First-principles data

Q: What does r2SCAN meta-GGA give for an O atom (bonded to 1 In, 1 Ga and 1 Zn; 3.37 Å from the defect) at an O vacancy holding one H (charge +1; as H on metal; the missing O was bonded to 3 In; nearest metals In at 2.2 Å, In at 2.2 Å, In at 3.0 Å, Zn at 3.2 Å and In at 3.7 Å) in amorphous InGaZnO4 of low density (4.75 g/cm³) (remark: such values missed their lab check; a learned potential made the glass)?
A: The quadrupole coupling C_Q of ¹⁷O is 5.86 MHz and the field-gradient asymmetry η is 0.64.